{"compound": "decomposition of adsorbed MoOI to adsorbed MoI and adsorbed O on the silicon-terminated (10-11) face of hexagonal MoSi2", "method": "RPBE//rev-vdW-DF2", "remark": "this method puts whole depositions too far uphill", "reaction energy for separately adsorbed reactants and products [eV]": -0.29}
{"compound": "baddeleyite-type hafnium(IV) oxide", "system": "complex formed by Ti at the Hf position and Si at the Hf position, charge 0, C1 symmetry, local vibrational mode: the 2nd highest of 2, mainly a stretch of O-Si", "method": "PBEsol at r²SCAN's lattice", "remark": "its lab check passed, but had no case like this; may lie within the host's longitudinal optical band", "ν_harm [cm⁻¹]": 822}
{"compound": "H-terminated Si(100)-(2×1), one H per dimer atom", "system": "etch step (*Si)SiF3 + HCl(g) → *SiH + SiClF3(g) (HCl breaking the last Si-Si back bond; once the site has reacted with 2 HF), lateral cell area of 1.18 nm²", "method": "r²SCAN+rVV10", "remark": "this method missed its lab check on barriers; a lower path may exist; other bonds change too", "reaction barrier with respect to the adsorbed reactant [eV]": 1.76, "relative energy of the transition state, with the separated reactants as zero [eV]": 1.57, "energy barrier of the back reaction from the adsorbed products [eV]": 1.93}
{"compound": "HfB12", "space_group": "Fm-3m", "system": "r2SCAN structure", "method": "DFT (PBEsol)", "ρ₀λ figure of merit in the constant-mean-free-path approximation [×10⁻¹⁶ Ω m²]": 13.0}
{"compound": "HfN (hafnium(III) nitride)", "space_group": "Fm-3m, No. 225", "system": "randomly distributed C_N substitutional defects, mean over directions with stationary atoms, defect-to-lattice-site ratio 2.9:100, or 6% of the nitrogen positions", "method": "LDA + Kubo-Greenwood on PBEsol geometries", "remark": "not checked against measurements", "ρ_res [μΩ cm]": 1.9, "residual resistivity per unit defect concentration [μΩ cm per % of sites]": 0.66}
{"compound": "bare TiN(100)", "system": "Si atom (in C3H9Si; bonded to 3 C, and to N of the surface) of reacted SiMe3Cl (split into C3H9Si (on N and Ti) and Cl (on Ti)), coverage 0.86 per nm²", "method": "RPBE ΔSCF on r²SCAN+rVV10 geometries", "remark": "its lab check passed, but had no case like this; other products may be lower", "Fermi-referenced Si 2p3/2 XPS binding energy calibrated to a single measured peak [eV]": 101.51}
{"compound": "amorphous TiO2 with 4.1 OH per nm²", "system": "reaction C6H11O* + H* → C6H12O at a full inhibitor layer of 3-hexyne (bound by hexyne + H* → C6H11*; 2.7 per nm²), 1.46 nm² cell", "method": "transition-state theory on ωB97M-V//r²SCAN+rVV10", "remark": "r2SCAN+rVV10 missed its lab check on layers' densities and losses; one patch of a glass that a learned potential made; the loss may only thin the layer", "log10 of the net rate per site in s⁻¹ at 150 °C, ignoring competing reactions": -6.3, "log10 of the net rate per site in s⁻¹ at 250 °C, ignoring competing reactions": -1.5, "log10 of the net rate per site in s⁻¹ at 350 °C, ignoring competing reactions": 1.8, "log10 of the net rate per site in s⁻¹ at 450 °C, ignoring competing reactions": 4.2}
{"compound": "TaSi2", "space_group": "P6222", "system": "interstitial F, most stable site, F next to 1 Si and 2 Ta", "method": "r2SCAN meta-GGA", "F LVM energy (lowest of 3 modes, fixed host) [meV]": 34, "F LVM energy (middle of 3 modes, fixed host) [meV]": 58, "highest vibrational mode energy ħω of F (host atoms fixed) [meV]": 63}
{"compound": "aqueous cleavage of the In-O bond of In(OH)2(H2O)-OZn(OH)(H2O)2 (a cluster model of an oxide of In, Ga, Zn or Sn, such as IGZO or ITO) by HF with H3O⁺", "system": "extra explicit H2O: 3, etchant: 1 mol/L, preassociated, pathway: metal binds incoming ligand first", "method": "PBE0-D3(BJ)/SMD//B3LYP-D4", "remark": "this method missed its lab check; the metal has fewer neighbors than in many solids, so may react far more easily than its film; the metal may hold too few waters; ωB97M-V's barriers on metals are below measured ones; forms with a further bridge, which can be much lower, were left out", "free energy of activation ΔG_act (25 °C, max. rise from reactants or any prior minimum) [kJ mol⁻¹]": 39.2, "decadic logarithm of the Eyring–Polanyi rate per bond in s⁻¹ at 25 °C with the pre-formed etchant complex at 1 mol dm⁻³": 5.9}
{"compound": "amorphous InGaZnO4 of low density (5.24 g/cm³)", "system": "O atom (bonded to 3 In and 1 Zn; 3.84 Å from the defect) at an O vacancy (charge 0; the missing O was bonded to 1 In, 1 Ga and 1 Zn; nearest metals Zn at 1.7 Å, In at 1.7 Å, Ga at 2.8 Å, In at 3.1 Å and Ga at 3.3 Å)", "method": "LAK on r²SCAN geometries", "remark": "such values missed their lab check; a learned potential made the glass", "C_Q(¹⁷O) [MHz]": 2.03}
{"compound": "an isolated pair of neutral I and Ba atoms", "system": "lowest electronic state found, positive if the Ba end is positive", "method": "scalar-relativistic r²SCAN", "electric dipole moment μ(r = 1.4 Å) [D]": 0.41, "electric dipole moment μ(r = 1.5 Å) [D]": 0.75, "electric dipole moment μ(r = 1.6 Å) [D]": 0.86, "electric dipole moment μ(r = 1.8 Å) [D]": 0.94, "electric dipole moment μ(r = 2 Å) [D]": 2.17, "electric dipole moment μ(r = 2.2 Å) [D]": 2.89}
{"compound": "bimolecular gas-phase addition step SiH4 + MoO2I2 → Mo(SiH3O)(OH)I2", "method": "ωB97M-V//ωB97X-D3(BJ)", "Eckart tunneling correction factor for the highest transition state on the singlet pathway at 100 °C": 6.2, "Eckart tunneling correction factor for the highest transition state on the singlet pathway at 200 °C": 2.6, "Eckart tunneling correction factor for the highest transition state on the singlet pathway at 300 °C": 1.9, "Eckart tunneling correction factor for the highest transition state on the singlet pathway at 400 °C": 1.5}
{"compound": "elementary step SiH2CH3* → CH3* + SiH2* on Si-terminated PtSi(011) (b < a < c setting)", "method": "rev-vdW-DF2", "remark": "not checked against measurements", "reaction energy for separately adsorbed reactants and products [eV]": -0.33}
{"compound": "NbOCl + Cl⁺ + 2e⁻ channel in the electron ionization of gas-phase NbOCl2", "method": "r²SCAN-D4//ωB97X-D3(BJ)", "remark": "not checked against measurements", "thermochemical onset at 0 K [eV]": 17.93}
{"compound": "amorphous Ga-Zn-O with Ga:Zn = 2:1", "system": "Ga atom (neighbours O at 1.84, 1.85, 1.88 and 1.94 Å; nearest metal Ga at 2.75 Å; 2.06 Å from the defect) at an O vacancy (charge +1; the missing O was bonded to 3 Ga; nearest metals Ga at 1.9 Å, Ga at 2.1 Å, Ga at 2.4 Å, Ga at 2.8 Å and Zn at 3.1 Å)", "method": "r2SCAN meta-GGA", "remark": "a learned potential made the glass; this form is never the stable one in HSE06", "s-projected atomic spin population (PAW sphere) [electrons]": 0.008, "spin-up minus spin-down p occupancy of the atom's PAW sphere [electrons]": 0.014, "d-orbital spin population in the atom's PAW sphere [electrons]": 0.010}
{"compound": "a-Si3N4 surface at coverages of 4.3 nm⁻² for NH2 and 4.3 nm⁻² for NH", "system": "etch step (*N)SiF3 + HCl(g) → *NH + SiClF3(g) (HCl breaking the last Si-N back bond; once the site has reacted with 2 HF), reacting Si initially has nearest neighbors F at 1.58, 1.58 and 1.58 Å and N at 1.67 Å and loses its bond to the one at 1.67 Å, 1.16 nm² cell", "method": "rev-vdW-DF2//r²SCAN+rVV10", "remark": "not checked against measurements; one patch of a glass that a learned potential made; one site of one small amorphous model; the surface is metastable, as it has a lower form", "ΔE_ads prior to reaction (< 0 when bound) [eV]": -0.27}
{"compound": "Os (osmium)", "space_group": "P6_3/mmc, No. 194", "system": "Ir_Os at the (0001) I2 stacking fault", "method": "PBEsol on r²SCAN geometries", "remark": "not checked against measurements", "segregation energy at the site closest to the fault plane (negative = bound) [eV]": -0.178}
{"compound": "cubic diamond (carbon)", "system": "substitutional Sb impurity, charge state +1, free-carrier scattering neglected, defect concentration 1 × 10²⁰ cm⁻³", "method": "HSE06 (partly with r²SCAN force constants) + T-matrix and Boltzmann transport", "remark": "the same calculation in r2SCAN missed its lab check on dopants that give free carriers; from a small supercell, whose images affect the defect strongly", "mean defect scattering rate of 4 THz phonons [ns⁻¹]": 8.1, "mean defect scattering rate of 6 THz phonons [ns⁻¹]": 410, "mean defect scattering rate of 8 THz phonons [ns⁻¹]": 320, "mean defect scattering rate of 12 THz phonons [ns⁻¹]": 75, "mean defect scattering rate of 16 THz phonons [ns⁻¹]": 110, "mean defect scattering rate of 24 THz phonons [ns⁻¹]": 110}
{"compound": "gas-phase ion-pair formation e⁻ + PMe2(NEt2) → PMe(NEt2)⁺ + CH3⁻ + e⁻", "method": "ωB97M-V//ωB97X-D3(BJ)", "remark": "not checked against measurements", "thermochemical onset at 0 K [eV]": 8.90}
{"compound": "C dangling bond (backed by three Si, a C adatom over a second-layer C) near the interface of nitrided SiO2 on the polar faces of 4H-SiC", "system": "0.5 Å into the amorphous SiO2 from interface 1, the Si face, (0001), of 4H-SiC against nitrided SiO2, total charge +1, reaction: C-H + H in a bond of the channel → bare C + H2", "method": "r²SCAN + transition-state theory with a kT/h prefactor", "remark": "one path at one site in one model; the bonds that change differ from those named; an end point may not be fully relaxed; more than one step, with one saddle converged; the same calculation in HSE06 missed its lab check", "log10 kf (kf in s⁻¹, ZPE-corrected) at 125 °C": -0.9, "log10 kf (kf in s⁻¹, ZPE-corrected) at 400 °C": 5.0}
{"compound": "clean (001) surface of silicon with 2×1 periodicity", "system": "reaction Ge2H6(g) → Ge2H5* + H* (dissociative adsorption) at neighbouring atoms of two dimers in one row (bare Ge and bare Ge), 2.36 nm² slab cell", "method": "r²SCAN+rVV10", "d(Ge-Ge) of the new bond, product [angstrom]": 2.43, "length of the newly formed H-Ge bond in the product [angstrom]": 1.54}
{"compound": "ZrB12 (zirconium dodecaboride)", "space_group": "Fm-3m, No. 225", "system": "r2SCAN-relaxed structure", "method": "HSE06 + Boltzmann transport with a constant mean free path", "remark": "the same calculation in r2SCAN missed its lab check", "nH(295 K) from the magnitude of the mean Hall coefficient [×10²² cm⁻³]": 2.72, "μ_Hall/ℓ (T = 295 K, MFP ℓ in nm) [cm² V⁻¹ s⁻¹]": 1.75}
{"compound": "monoclinic gallium sesquioxide", "system": "Cr at the Ga position, charge 0, spin 3/2, on the Ga site with 6 O at a mean 2.00 Å, about Cs symmetry, nucleus: Ga with 4 O at 1.83 to 1.87 Å, 3.41 Å from the atom with the most spin, mean of 2 alike", "method": "HSE06 hybrid DFT", "remark": "the isotropic part lacks core polarization", "smallest-magnitude principal value of the ⁶⁹Ga hyperfine tensor [MHz]": 5.65, "⁶⁹Ga principal hyperfine coupling constant (second largest in magnitude) [MHz]": 5.71, "principal value of A(⁶⁹Ga) with the greatest magnitude [MHz]": 7.62}
{"compound": "an α-In2Se3-type monolayer of In2S3", "system": "at +4% biaxial strain, relaxed from a polar start, fourfold metal below and sixfold above", "method": "r²SCAN+rVV10", "remark": "not checked against measurements", "shortest In-S bond distance (In coordination number 4) [angstrom]": 2.39, "longest In-S distance for 4-coordinate In [angstrom]": 2.55, "shortest In-S bond distance (In coordination number 6) [angstrom]": 2.58, "longest In-S distance for 6-coordinate In [angstrom]": 2.81}
{"compound": "polar o-phase (Pca21) ZrO2 (011) film with 8 layers of metal ions and vacuum on both sides", "system": "38 Å² surface cell, each face with 1 O replaced at 2 Cl per O, polar along [001], faces identified by polarization as cut", "method": "r²SCAN+rVV10", "remark": "not checked against measurements; the film left that phase as it relaxed, and what it became depends on the search", "mean bond length of Cl bound to 1 cation (at the polarization's positive face) [Å]": 2.38, "mean Bader charge of Cl bound to 1 cation (at the polarization's positive face) [e]": -0.64, "avg. Cl bond length (Cl CN = 2, positive polar face) [angstrom]": 2.72, "mean Bader charge qB of μ_2-Cl at the surface on the positive side of the polarization [e]": -0.71, "avg. O bond length (O CN = 3, positive polar face) [angstrom]": 2.09, "mean Bader charge qB of μ_3-O at the surface on the positive side of the polarization [e]": -1.29}
{"compound": "uncovered TiN(100) compared with amorphous Al2O3 having an OH density of 7.2 nm⁻²", "system": "initial uptake of bis(tert-butylimido)bis(dimethylamido)molybdenum with no inhibitor, precursor supplied at 10 Pa", "method": "transition-state theory on rev-vdW-DF2//r²SCAN+rVV10 (no better than guessing on published processes)", "remark": "this method missed its lab check on sticking probabilities; first steps on ideal surfaces, not a film's selectivity; one patch of a glass that a learned potential made; the limits are for a further step that takes 1 s or no time; the slab has a lower form; this approach missed its lab check on selectivity; uptake on TiN(100) may be too high", "lower end of the estimated range of log10 of the TiN(100) versus Al2O3 uptake-rate ratio at 250 °C": 0.3, "lower end of the estimated range of log10 of the TiN(100) versus Al2O3 uptake-rate ratio at 350 °C": 1.8, "upper limit of log10 of the uptake rate on TiN(100) over that on Al2O3 at 250 °C": 1.6, "upper limit of log10 of the uptake rate on TiN(100) over that on Al2O3 at 350 °C": 2.8}
{"compound": "surface step Al(CH3)2* + RhCl3* → Al(CH3)2Cl* + RhCl2* on the Al/Rh-terminated (110) face of RhAl", "method": "harmonic transition-state theory on RPBE//rev-vdW-DF2", "remark": "close to its periodic image, so may depend on the cell's size; no saddle, as the path falls straight to the products", "log10 of the backward rate constant in site⁻¹ s⁻¹ at 300 °C and unit coverages": 4.5}
{"compound": "(Ba + F)-doped rutile TiO2 (16-f.u. cell, 1 Ti replaced with Ba, 2 O replaced with F)", "system": "stress-free P1 cell, most stable atomic arrangement found, axes from the ideal rutile unit cell (a ≤ b)", "method": "DFT (PBEsol)", "remark": "not checked against measurements; the rutile cell is partly reconstructed; the rutile cell can't hold a distortion that may lower it; the cell is polar, so this may be a frozen ferroelectric's response; undoped rutile TiO2 comes out much too soft; includes local shifts around the defects", "polarization P from ionic displacements and formal charges [μC/cm²]": 15.8}
{"compound": "an O vacancy holding one H in amorphous In-Ga-Zn oxide (In:Ga:Zn = 4:2:3)", "system": "mean over sites", "method": "HSE06 hybrid DFT", "remark": "a learned potential made the glass; not checked against measurements; in r2SCAN it would probably ionise first at some sites", "lowest single-hop barrier from metal-bound H to hydroxyl, charge state +1 [eV]": 1.21, "lowest barrier for a single H hop between metal atoms, charge state +1 [eV]": 1.77}
{"compound": "Pca2₁ ZrO2 with La on 3.12% and Nb on 3.12% of the cation sites", "system": "fully relaxed, single Zr30LaNbO64 SQS", "method": "HSE06 hybrid DFT", "remark": "not checked against measurements", "unit-cell parameter a [angstrom]": 5.285, "cell length b [angstrom]": 5.073, "c [angstrom]": 5.100}
{"compound": "pristine W(110)", "system": "reaction CH3O3S* → CH3O2S* + O* at a full inhibitor layer of methanesulfonic acid (bound by MeSO3H → CH3SO3* + ½ H2; 6.1 per nm²), lateral cell area: 1.48 nm²", "method": "r²SCAN+rVV10", "S–O separation at the saddle point for the bond that breaks [angstrom]": 1.85, "lower limit on the imaginary-mode wavenumber at the TS [cm⁻¹]": 600, "ZPVE contribution to the activation energy [eV]": -0.08}
{"compound": "electron ionization of gaseous Cr(OH)2 with neutral loss of Cr(OH) to leave OH⁺ and 2 free electrons", "method": "ωB97M-V//ωB97X-D3(BJ)", "remark": "not checked against measurements", "thermochemical onset at 0 K [eV]": 17.08}